Simulation summary

r²SCAN+U predicts that Y3MoO7 (C2221) has a formation energy per atom of -3.39 eV atom⁻¹.
r²SCAN+rVV10 predicts that Th2Ga (No. 140) has a formation energy per atom of -0.41 eV atom⁻¹.
PBEsol gives ZrW2 (Fd-3m) a formation energy per atom of -0.13 eV atom⁻¹.
r2SCAN gives LiMg7 (No. 187) a formation energy per atom of -0.02 eV atom⁻¹.
r2SCAN predicts that Ir2NbAl (I4/mmm) has a formation energy per atom of -0.78 eV atom⁻¹.
r²SCAN+rVV10 gives NiTiTe2 (Pmna) a formation energy per atom of -0.67 eV atom⁻¹.
r2SCAN gives Y16InSi31 (No. 42) a formation energy per atom of -0.54 eV atom⁻¹.
r²SCAN+rVV10 predicts that Mn5Si3-type Y5Si3 has a formation energy per atom of -0.80 eV atom⁻¹.